First-principles data

amorphous In-Ga-Zn oxide (In:Ga:Zn = 1:1:2), O atom (bonded to 1 In, 1 Ga and 1 Zn; 3.48 Å from the defect) at interstitial H (charge +1; as a hydroxyl; nearest metals Zn at 2.3 Å, Zn at 2.4 Å, Ga at 2.8 Å, Zn at 3.1 Å and Ga at 3.2 Å)
functional: LAK on r2SCAN geometries
remark: such values missed their lab check; a learned potential made the glass
¹⁷O C_Q: 4.56 MHz

clean rutile SnO<sub>2</sub>(110) surface, surface Sn atom (bonded to 5 O, and to O of the adsorbate; 1.5 Å below the adsorbate-free surface's top heavy atom; one of 2 alike) beside reacted acetic acid (split into C2H3O2 (on Sn) and H (on O)), surface coverage 0.78 nm⁻²
functional: PBEsol ΔSCF on r2SCAN+rVV10 geometries
remark: its lab check passed, but had no case like this; other products may be lower
Sn 3d5/2 core-level shift with respect to the substrate line: 0.31 eV

antipolar orthorhombic (Pbca) ZrO2 with Sr on 6.25% of the cation sites and W on 6.25% of the cation sites, stress-free, one quasi-random Zr28Sr2W2O64 cell
functional: r²SCAN
remark: not checked against measurements
energy difference from the polar Pca2_1 phase, E − E(Pca2_1): -7.9 meV per formula unit

amorphous oxide of In and Zn in the atomic ratio 2:1, O atom (of a hydroxyl; neighbours In at 2.17 Å (which has 6 O), In at 2.20 Å (6 O); H at 0.972 Å; 0.97 Å from the defect) at interstitial H (charge -1; as a hydroxyl; nearest metals In at 2.4 Å, In at 2.6 Å, Zn at 2.7 Å, Zn at 2.7 Å and In at 2.8 Å)
functional: r²SCAN
remark: not checked against measurements; a learned potential made the glass; it may ionize in a larger cell; metals trap two of the electrons, and in HSE06 such forms are almost never as stable as charge +1; without the cell's charged background, about 0.2 eV higher per unit of positive charge; with the core hole its sign may differ
initial-state contribution to the O 1s binding energy shift from the average over O atoms in the defect-free film: 0.76 eV
O 1s binding energy shift in the initial-state approximation, relative to the same atom without the defect: 0.92 eV

indium(III) antimonide-I, Er dopant on an In site
functional: HSE06
remark: this method missed its lab check
single stable charge state of the dopant: 0.00 e

ordered Mg<sub>0.125</sub>Zn<sub>0.875</sub>Se in F-43m, O interstitial defect (O<sub>i</sub>), ordered compound, μ<sub>i</sub> set to the pure elements
functional: r2SCAN with HSE06 band edges
remark: a lower state may be missing; not checked against measurements
defect formation energy E^f for a mid-gap Fermi level: -0.22 eV
lowest-formation-energy charge state at midgap: 0.00 e

aminated (001) surface of monoclinic HfO<sub>2</sub> with 3.8 bridging NH<sub>2</sub> and 3.8 bridging OH groups per nm², F atom (bonded to 2 Hf of the surface) of reacted HF (split into F (on Hf) and H (on N)), surface coverage 0.95 nm⁻²
functional: PBEsol ΔSCF on r2SCAN+rVV10 geometries
remark: not checked against measurements; the surface is metastable, as it has a lower form; other products may be lower
E<sub>B</sub>(F 1s) − E<sub>B</sub>(F 1s, F bonded to H in HF gas): -5.02 eV

amorphous oxide of Ga and Zn in the atomic ratio 2:1, O atom (bonded to 2 Ga and 1 Zn; 3.01 Å from the defect) at an O vacancy (charge +2; the missing O was bonded to 2 Ga and 1 Zn; nearest metals Zn at 1.9 Å, Ga at 2.5 Å, Ga at 2.8 Å, Ga at 2.8 Å and Ga at 3.2 Å)
functional: HSE06 on r2SCAN geometries
remark: such values missed their lab check; a learned potential made the glass
¹⁷O C_Q: 5.90 MHz

amorphous multicomponent oxide with In, Ga and Zn cations in a mole ratio of 4:1:1, O atom (bonded to 2 In and 1 Ga; 2.76 Å from the defect) at interstitial H (charge +1; as a hydroxyl; nearest metals In at 2.5 Å, Zn at 2.5 Å, In at 2.6 Å, In at 2.8 Å and In at 3.0 Å)
functional: HSE06 on r2SCAN geometries
remark: such values missed their lab check; a learned potential made the glass
¹⁷O C_Q: 5.68 MHz

short-circuited Mo(110)/wurtzite Al<sub>0.67</sub>Sc<sub>0.33</sub>N(0001)/Mo(110) capacitor, 8 cation planes thick, ordered alloy with zigzag chains of the rarer cation, bcc Mo strained to fit the film, single domain, with 1/3 F added for each outermost cation at its top interface, polarized toward the top interface, planes counted from the interface that the polarization points away from
functional: r2SCAN+rVV10
remark: not checked against measurements
layer-averaged cation Bader charge (cation layer 7): 2.22 e
layer-averaged cation Bader charge (cation layer 8): 2.07 e

the reaction Ru(CO)4* → Ru(CO)3* + CO* on Ru(0001) precovered with 7.9 CO per nm², 1.02 nm² cell
functional: RPBE//rev-vdW-DF2
remark: only an estimate, as no saddle converged; the clean surface's value is doubtful
E<sub>TS</sub>(covered) − E<sub>TS</sub>(clean), both relative to the gas phase: 2.21 eV

zirconium silicide (ZrSi<sub>2</sub>) in Cmcm, free-standing 0.99 nm thick (010) film, 6 atomic layers thick, Si surface and Zr subsurface layers on each side, 2.14 Å apart before relaxation
functional: PBEsol + non-self-consistent spin-orbit coupling on rescaled r2SCAN geometries
g(E<sub>F</sub>), electronic density of states per atom at the Fermi level: 0.948 states/(eV atom)

polar Pca2_1 Hf<sub>0.5</sub>Zr<sub>0.5</sub>O<sub>2</sub>(001) slab between the N faces of two TiN(111) electrodes shorted together, t<sub>FE</sub> = 8 cation layers, ordered cations, B1-TiN strained to the FE lattice, abrupt monodomain model, P vs. cubic fluorite
functional: r2SCAN+rVV10
remark: not checked against measurements; an electrode reconstructed
out-of-plane polarization P<sub>z</sub> of the film's central structure, evaluated at zero field with cubic fluorite as the reference: 69.0 μC/cm2
electric displacement field at the center of the film: 73.0 μC/cm2
mid-film ε<sub>⊥</sub> (vs. bulk clamped to the film's in-plane lattice): -0.7 %

a C dangling bond (backed by three Si, a C adatom over a second-layer C) with P in place of the C near the interface of SiO2 on the polar faces of 4H-SiC, 0.4 Å into the amorphous SiO2 from interface 1, the Si face, (0001), of 4H-SiC against SiO2
functional: HSE06
remark: one site in one model
total spin moment in charge state -2: 0.00 Bohr magnetons
minimum bond length at the P atom (P–Si bond), charge state -2: 2.235 angstrom
IAO charge of the P atom, charge state -2: -0.45 e

amorphous multicomponent oxide with In, Ga and Zn cations in a mole ratio of 1:3:2, O atom (bonded to 2 Ga and 1 Zn at 1.83 to 1.95 Å), quenched sample no. 6, free of defects
functional: r²SCAN
remark: such values missed their lab check; a learned potential made the glass
¹⁷O C_Q: 5.67 MHz
EFG asymmetry parameter η: 0.34

amorphous multicomponent oxide with In, Ga and Zn cations in a mole ratio of 2:1:3, O atom (bonded to 3 In and 1 Ga at 1.91 to 2.34 Å), quenched sample no. 7, free of defects
functional: r²SCAN
remark: such values missed their lab check; a learned potential made the glass
¹⁷O C_Q: 1.79 MHz
EFG asymmetry parameter η: 0.70

cyclo[CH(SiI)CHCHCHCH]* → cyclo[CH(Si)CHCHCHCH]* + I* step on C54-TiSi<sub>2</sub>(131) (Si/Ti termination, axes a < b < c)
functional: rev-vdW-DF2
remark: not checked against measurements
surface reaction energy ΔE, each adsorbate in its own cell: -0.76 eV

a 3-atom Fe cluster on bare RuO2(110), lowest heaped or upright form
functional: GGA-PBEsol
remark: the slab's magnetism may be an artefact
r<sub>min</sub>(Fe-Fe) within the cluster: 2.24 angstrom
shortest interatomic distance to O in the surface: 1.85 angstrom
cluster charge by Bader (QTAIM) partitioning: 1.53 e
Hirshfeld net spin population N↑ − N↓ of the cluster: 8.8 Bohr magnetons
metal–support adhesion energy of the whole cluster, with the free cluster held in its adsorbed shape (positive if bound): 6.78 eV

α-quartz SiO<sub>2</sub>, complex of a S atom occupying an O lattice site and a Na interstitial defect (S<sub>O</sub>–Na<sub>i</sub>), charge 0, spin 1/2, about C1 symmetry, nucleus: O with 2 Si at 1.59 to 1.73 Å and 1 Na at 2.48 Å, 1.73 Å from the atom with the most spin
functional: r2SCAN on HSE06 geometries
¹⁷O quadrupole coupling constant: -4.40 MHz
N↑ − N↓ in the atom's Voronoi cell: 0.123 electrons

magnesium and hafnium co-doped AlN, rocksalt phase, at 12.5% and 12.5% of the cation sites, respectively, zero stress, one Al<sub>36</sub>Mg<sub>6</sub>Hf<sub>6</sub>N<sub>48</sub> special quasirandom structure (SQS)
functional: GGA-PBEsol
remark: the same calculation in r2SCAN+rVV10 missed its lab check
total energy relative to the wurtzite structure: 63.9 meV per formula unit

hydroxylated m-ZrO<sub>2</sub>(-111) (4.5 bridging OH nm⁻²), recoil ejection of Zr from the surface, primary knock-on atom Zr, 2.05 Å deeper than the outermost atom, 6 Zr–O bonds to the slab, directed along the normal toward vacuum, 1.33 nm² cell, 0 K
functional: r2SCAN+rVV10 on r2SCAN geometries
remark: not checked against measurements; the free atom's calculated spin isn't the real one's
energy cost of removing a neutral zirconium atom with all atomic positions fixed: 23.78 eV

shorted metal-ferroelectric-metal structure of Pca2_1 ZrO<sub>2</sub>(001) with W(110) as top and bottom electrodes, 8 cation planes thick, bcc W strained to fit the film, abrupt single-domain model, polarization counted from cubic fluorite, with 1/2 O added for each outermost cation at its top interface, polarized away from the top interface
functional: LDA on r2SCAN+rVV10 geometries
remark: not checked against measurements
out-of-plane electric field E<sub>z</sub> inside the film (negative if antiparallel to P): 2.1 MV/cm

the gas-phase silylation Ni(CH2CHCH2)Cp + Si2Cl6 → Ni(SiCl3)Cp + SiCl3CH2CHCH2
functional: ωB97X-D3(BJ)
r(Si–C) for the bond formed in the second product: 1.85 angstrom
Mayer bond order of the new Si-C bond in the second product: 1.10
Si Hirshfeld charge (product 2): 0.36 e

clean Si(001)-2×1, reaction SiH3Cl(g) → SiH2Cl* + H* (dissociative adsorption) at neighbouring atoms of two dimers in one row (bare Ge and bare Ge), 2.36 nm² cell
functional: r2SCAN+rVV10
remark: this method missed its lab check on barriers; a state with two lone dangling bonds may have a lower, spin-polarized form
surface reaction barrier from the adsorbed reactant, E<sub>act</sub>: 0.54 eV
overall energy barrier (largest rise from any state to a later one): 0.54 eV